Calculated properties

With DFT-PBEsol, we obtain for a neutral In vacancy (next to 6 In and 8 Pd) in HfPd5In4 [P4/mmm] (40-atom cell, from the pure elements) a defect formation energy of 1.71 eV. With DFT-HSE06, we obtain for a neutral Mn-on-Y antisite in Y2MnNiO6 [C2/m] (40-atom cell, from the pure elements) (remark: doubtful: it includes the strain energy of another functional's geometry) a defect formation energy of 5.79 eV. Calculations on a neutral Ni vacancy in Ni [Fm-3m] (27-atom host supercell, chemical potentials taken from the elemental phases) with DFT-PBEsol yield a defect formation energy of 1.74 eV. Experiment gives Ni (Fm-3m) a vacancy formation energy of 1.74 eV. Calculations on a neutral Te vacancy in Zr3Te2 [I4/mmm] (25-atom cell, Zr-rich) with TPSS (remark: doubtful: it includes the strain energy of another functional's geometry) yield a defect formation energy of 1.41 eV. Calculations on a neutral Al-site vacancy (15-fold site) in Fe5Al3B2 [P4/mbm] (40-atom host supercell, chemical potentials taken from the elemental phases) with DFT-HSE06 (remark: doubtful: it includes the strain energy of another functional's geometry) yield a defect formation energy of 1.53 eV. Calculations on a neutral Cs vacancy (next to 6 F) in Cs4HF3 [Pm-3m] (32-atom cell, from the pure elements) with AM05 (remark: doubtful: it includes the strain energy of another functional's geometry) yield a defect formation energy of 3.01 eV. With PET-OMat-S (machine-learned potential), we obtain for a neutral Mn-site vacancy in MnCu3Al4 [P4/mmm] (32-atom host supercell, chemical potentials taken from the elemental phases) a defect formation energy of 1.08 eV. With r2SCAN+D3(BJ)-ATM, we obtain for a neutral F-site vacancy (site 3 of 3) in a sheet of MgSb2F8 (33-atom host supercell, chemical potentials taken from the elemental phases) a defect formation energy of 4.90 eV. With DFT-PBEsol, we obtain for a neutral Rb-site vacancy in RbGeBr2I [P21/m] (30-atom host supercell, chemical potentials taken from the elemental phases) a defect formation energy of 3.92 eV. With DFT-PBEsol, we obtain for a neutral Ni-on-Y antisite in YNi2Ga [P63/mmc] (32-atom host supercell, chemical potentials taken from the elemental phases) a defect formation energy of 3.19 eV. With DFT-PBEsol, we obtain for neutral O at an interstitial site in CaCuAs [P-6m2] (24-atom host supercell, chemical potentials taken from the elemental phases) a defect formation energy of -2.88 eV. Calculations on a neutral Ta-site vacancy in TaW2Mo [F-43m] (32-atom host supercell, chemical potentials taken from the elemental phases) with DFT-HSE06 (remark: doubtful: it includes the strain energy of another functional's geometry) yield a defect formation energy of 5.14 eV. With DFT-r2SCAN, we obtain for a neutral Pt-site vacancy in Co2PtTe4 [Fd-3m] (28-atom host supercell, chemical potentials taken from the elemental phases) a defect formation energy of 0.56 eV. Calculations on neutral H at an interstitial site in V2O5 [Cc] (28-atom cell, V-rich growth conditions) with DFT-r2SCAN yield a defect formation energy of -0.74 eV. With DFT-PBEsol, we obtain for a neutral O vacancy (site 2 of 4) in SrNb7O9 [P4/mmm] (34-atom cell, from the pure elements) a defect formation energy of 6.18 eV. With DFT-HSE06, we obtain for a neutral Si-site vacancy in Pd5SnSi [P4/mmm] (28-atom host supercell, chemical potentials taken from the elemental phases) (remark: doubtful: it includes the strain energy of another functional's geometry) a defect formation energy of 4.17 eV. With DFT-PBEsol, we obtain for a neutral Sr-site vacancy in SrZnBiH [P3m1] (36-atom host supercell, chemical potentials taken from the elemental phases) (remark: doubtful) a defect formation energy of 3.95 eV. Calculations on a neutral Ga-site vacancy (site 5 of 6) in InGa6As7 [Cm] (42-atom host supercell, chemical potentials taken from the elemental phases) with DFT-HSE06 (remark: doubtful: it includes the strain energy of another functional's geometry) yield a defect formation energy of 4.28 eV. With DFT (LDA), we obtain for a neutral As-site vacancy in Ca6NiAs2 [P-62m] (27-atom host supercell, chemical potentials taken from the elemental phases) (remark: doubtful: it includes the strain energy of another functional's geometry) a defect formation energy of 3.30 eV. With DFT-PBEsol, we obtain for a neutral Pd-on-Ag antisite in PdAgCu4Sn2 [Pm] (32-atom host supercell, chemical potentials taken from the elemental phases) a defect formation energy of -0.87 eV. Calculations on a neutral As-on-Al antisite (site 5 of 5) in InAl5As5Sb [Pm] (24-atom host supercell, chemical potentials taken from the elemental phases) with PET-OMat-S+D3(BJ) (machine-learned potential) yield a defect formation energy of 1.97 eV. With optPBE-vdW, we obtain for a neutral In-site vacancy (10-fold site) in PtIn5 [I4/mcm] (24-atom cell, Pt-rich growth conditions) (remark: doubtful: it includes the strain energy of another functional's geometry) a defect formation energy of -0.27 eV. With DFT-PBEsol, we obtain for a neutral Ge-site vacancy (10-fold site) in LaGe5 [Immm] (24-atom cell, Ge-rich growth conditions) a defect formation energy of 0.14 eV. Calculations on a neutral La vacancy in CsCl-type LaTl [Pm-3m] (32-atom cell, La-rich) with r2SCAN+SOC (remark: doubtful: it includes the strain energy of another functional's geometry) yield a defect formation energy of 1.74 eV.